Compound, Symmetry, Case, Method, Remark, Result
Hf2ZrS4Se2, P-3m1, "neutral selenium monovacancy, 36 atoms/cell", M05-2X, "doubtful: the moment doesn't fit the electron count, so bands are partly filled on this k-mesh", theoretical widest gap near the Fermi level 0.543 eV; theoretical gap between filled and empty levels 0.000 eV; net spin moment of the cell 1.5 μB; largest spin moment on one atom 0.206 μB
BaNbP2O8, C2/m, "neutral native oxygen interstitial, 36-site supercell, all Δμ = 0 relative to the elemental phases", PBEsol, -, formation energy -3.1 eV
NbW3Mo2, P4/mmm, "(101) surface, 12.0 Å film", HSE06, -, density of states within about 0.2 eV of the Fermi level 0.479 states/eV per atom
ordered In0.5Ga0.5S0.5Te0.5, P-3m1, -, r2SCAN+rVV10, -, theoretical band gap 0.2 eV